When TbNiGa$_{4}$ (Cmcm) is calculated with r2SCAN meta-GGA, the formation energy is -0.6 eV/atom.
When ZrNi$_{2}$Zn$_{3}$ (P6/mmm) is calculated with r2SCAN+rVV10, the compression modulus is 153 GPa.
When Co$_{21}$Sn$_{2}$B$_{6}$ (Fm$\bar{3}$m) is calculated with r2SCAN meta-GGA, the mean atomic volume is 10 Å³/atom.
When Y$_{5}$Sb$_{3}$ (P6$_{3}$/mcm) is calculated with r2SCAN meta-GGA, the compression modulus is 70 GPa.
We ran isotropic Eliashberg theory in r2SCAN on YMg2In3 (Cmmm) and found that its T$_{c}$ from the isotropic Eliashberg equations using r2SCAN with any SOC correction applied is 0.0 K.
We ran r2SCAN meta-GGA on Ta$_{6}$Zn$_{7}$ (R$\bar{3}$m) and found that its compression modulus is 180 GPa.
We ran strained cells' stresses (r2SCAN+rVV10) on Bi$_{2}$TeS$_{2}$ (R$\bar{3}$m) (temperature: 600, bands: hse06, carriers: electrons, doping: 19) and found that its input longitudinal modulus for the AMSET calculation is 60 GPa.
When Ag$_{3}$ZnIn (P2$_{1}$3) is calculated with r2SCAN meta-GGA, the modulus of rigidity is 17 GPa and the E-modulus is 48 GPa.